compound	space group	system	functional	remark	result
MgZn2WN4	I-42m	-	HSE06	-	computed band gap 3.55 eV
Pt6Al2B	Fm-3m, no. 225	-	WC	-	density of states within about 0.2 eV of the Fermi level 0.471 states/eV per atom
NaAlS2	R-3m	-	GW (G0W0 from r2SCAN)	-	computed band gap 4.19 eV
Ta4Re	R-3m, no. 166	-	r²SCAN	-	density 17.60 g/cm³; mean distance to the nearest neighbour 2.774 Å; lattice constant a 4.580 Å; lattice constant c 14.18 Å; mean distance from the Re site to its 8 nearest neighbours 2.785 Å
Ni6In2C	Fm-3m	-	MS-PBEl	-	computed band gap 0.00 eV
Ca2ZnAs2	Cmc2_1, no. 36	-	r²SCAN	-	mean electronic relative permittivity 9.187; long-wavelength refractive index (mean over directions) 3.031
chalcopyrite MgGeP2	-	-	PET-OMAD-S (machine-learned potential)	-	bulk modulus 67 GPa
In3Ga2As4Sb	R3m	-1% biaxial strain in the (0001) plane	PBEsol	without LO-TO splitting	highest zone-center phonon 253 cm-1